Computed values

DFT-HSE06 run on Zr2Ta3Ir intermetallic (P63/mmc), (10-10)-oriented surface, slab thickness = 14.3 Å finished: DOS near E_F (about ±0.2 eV) = 0.750 states/eV per atom
DFT-HSE06 run on TiMo intermetallic (Pmmn), (010)-oriented surface, slab thickness = 14.1 Å finished: DOS near E_F (about ±0.2 eV) = 0.795 states/eV per atom
DFT-r2SCAN run on Ta3Mo intermetallic, (001) film, ~11 Å slab cut parallel to {332} of the cubic parent structure, with Nb occupying the outermost Ta sites finished: DOS near E_F (about ±0.2 eV) = 0.848 states/eV per atom
DFT-r2SCAN run on Cr2B (chromium boride), (010) film, ~7 Å thick, outermost Cr replaced by Fe (remark: doubtful) finished: DOS near E_F (about ±0.2 eV) = 0.712 states/eV per atom, degree of spin polarisation around E_F = 13.80 %, largest local magnetic moment (spin contribution) = 2.683 μB
DFT-HSE06 run on Ga, (010) film, about 12 Å thick (remark: doubtful) finished: DOS near E_F (about ±0.2 eV) = 0.364 states/eV per atom
DFT (LDA) run on CaFeSn3 (I4mm) finished: DOS near E_F (about ±0.2 eV) = 0.676 states/eV per atom, degree of spin polarisation around E_F = -44.43 %, largest local magnetic moment (spin contribution) = 1.539 μB
DFT-PBEsol run on Ti6N2O (10-10) (P-31m), slab thickness = 17.8 Å finished: DOS near E_F (about ±0.2 eV) = 0.831 states/eV per atom
DFT-r2SCAN run on Ni7Al intermetallic (I4/mmm), (100)-oriented surface, slab thickness = 5.2 Å finished: DOS near E_F (about ±0.2 eV) = 1.151 states/eV per atom, degree of spin polarisation around E_F = -71.40 %, largest local magnetic moment (spin contribution) = 0.853 μB